DFT results

We ran DD-r2SCAN on In on Hf's site next to a vacancy of O in monoclinic HfO2 in P21/c (on the O site with 3 Hf neighbours at a mean 2.08 Å, net spin 0 μB at charge +1 and 1 μB at charge 0) (remark: one charge is never the lowest (negative U); such values missed their lab check) and found that its vertical luminescence energy for conduction-band electron capture, initial defect charge +1 is 0.93 eV and its Franck-Condon photoionization energy for electron release from charge 0 is 3.81 eV.